ZnSnAsSb in Cc, (010) surface, 8.6 Å film | LDA | ionization potential: 4.9 eV
SrNiF6 in R-3m, (11-20) surface, 10.7 Å film | r2SCAN-L | ionization potential: 8.8 eV
double perovskite LiLa$_{2}$SbO$_{6}$, (010) surface plane, 5.7 Å thick layer | optPBE-vdW | ionization potential: 5.5 eV
Sr2SnS3 in C2/c, (100) surface, 12.6 Å film | PBEsol | ionization potential: 3.1 eV
ZrP$_{2}$O$_{6}$F$_{2}$ in P-3m1, No. 164, 2D sheet, 1-layer | r2SCAN+D3(BJ) | ionization potential: 8.4 eV
ordered K$_{0.5}$Na$_{0.5}$HgBr$_{3}$ in R-3, No. 148, (11-20) surface plane, 10.7 Å thick layer | r2SCAN | ionization potential: 7.1 eV
Cd$_{2}$HgTe$_{3}$ in Pmn2$_{1}$, No. 31, (100) surface plane, 6.9 Å thick layer | GAM | ionization potential: 5.0 eV
RbTiSe$_{2}$, thin (001)-oriented layer, ~8 Å thick, indexed on the ordered crystal's axes | SCAN+rVV10 | ionization potential: 4.3 eV
ordered CdS$_{0.5}$Se$_{0.5}$ in P3m1, No. 156, (11-20) surface plane, 8.4 Å thick layer | vdW-DF-cx | ionization potential: 6.0 eV
ordered Cd$_{0.8}$Zn$_{0.2}$Se$_{0.2}$Te$_{0.8}$ in I-4m2, No. 119, (100) surface plane, 9.0 Å thick layer | optPBE-vdW | ionization potential: 5.5 eV
TlBr (thallium bromide) in P6$_{3}$/mmc, No. 194, (11-20) surface plane, 11.2 Å thick layer | TASK | ionization potential: 5.5 eV
CaAl$_{2}$Se$_{4}$, thin (100)-oriented layer, ~7 Å thick, indexed on the ordered crystal's axes, outermost Se replaced by Te | PBEsol+D3(BJ) | ionization potential: 5.9 eV
CaO$_{4}$Cl$_{2}$ in Ccce, No. 68, 2D sheet, number of layers: 2 | HSE06+D3 | ionization potential: 5.6 eV
HfO$_{2}$ (hafnium oxide) in C2/m, No. 12, (100) surface plane, 10.3 Å thick layer | r2SCAN | ionization potential: 7.4 eV
Cs2NiPo2 in Immm, (010) surface, 8.4 Å film | HSE12 | ionization potential: 4.1 eV
InAl4P2As3 in Imm2, (100) surface, 6.0 Å film | r2SCAN | ionization potential: 5.3 eV
ScAlO$_{3}$ (scandium aluminate), thin (010)-oriented layer, ~8 Å thick, indexed on the ordered crystal's axes, outermost Sc replaced by Ga | LDA | ionization potential: 6.7 eV
AlBiSe in P2$_{1}$/m, No. 11, 2D sheet, number of layers: 2 | HSE06+D3 | ionization potential: 4.6 eV
LiCaCoH$_{6}$ in F-43m, No. 216, (110) surface plane, 4.7 Å thick layer | LDA | ionization potential: 4.9 eV
ordered In$_{0.4}$Ga$_{0.6}$P$_{0.8}$As$_{0.2}$ in Imm2, No. 44, (100) surface plane, 6.0 Å thick layer | PBEsol | ionization potential: 5.1 eV
Sc$_{2}$Te$_{3}$ (scandium(III) telluride) in P2$_{1}$/m, No. 11, (010) surface plane, 6.1 Å thick layer | r2SCAN | ionization potential: 5.4 eV
YHBrI in R3m, sheet, 3 layers | HSE06+D3 (remark: doubtful) | ionization potential: 6.9 eV
ordered In$_{0.4}$Ga$_{0.4}$Al$_{0.2}$N in C2, No. 5, (100) surface plane, 14.8 Å thick layer | PBEsol | ionization potential: 5.3 eV
Ag$_{3}$AuSe$_{2}$ in R32, No. 155, (10-10) surface plane, 6.3 Å thick layer | HSE06 | ionization potential: 6.1 eV